First-principles data

AuGeAs (R3m); MS2; mean electron mass: 0.16 m_e
InGaScP3 (P63mc); r²SCAN+rVV10; mean electron mass: 0.54 m_e
Sr2SbAs5 (Cm); r²SCAN+D3(BJ); mean electron mass: 0.29 m_e
Li4SnSiS6 (Cm); r²SCAN+SOC; mean electron mass: 0.90 m_e
Cd3Zn3S2Se4 (P3m1); MS-B86bl; mean electron mass: 0.12 m_e
LiNbPtHg (F-43m); LDA; mean electron mass: 2.94 m_e
Sr3Ti2PbO9 (P-3m1); r²SCAN+rVV10; mean electron mass: 0.52 m_e
Mo3S5Se (P3m1); r²SCAN+D3(BJ)-ATM; mean electron mass: 0.62 m_e
NaLiGeF6 (P312); AK13; mean electron mass: 1.78 m_e
HfSiC2 (P63mc); r²SCAN; mean electron mass: 0.35 m_e
Cd2Zn3S2Te3 (R3m); r²SCAN; mean electron mass: 0.13 m_e
Sr4MgS5 (I4/mmm); PBEsol; mean electron mass: 0.43 m_e
InAl4Sb5 (I-4); r²SCAN (remark: doubtful); mean electron mass: 0.17 m_e
Pb2SnS2Te (P3m1); HLE17; mean electron mass: 0.21 m_e
In3GaSe4 (R3m); HSE06+D3(BJ); mean electron mass: 0.12 m_e
B7N2P4As (R3m); r²SCAN; mean electron mass: 0.31 m_e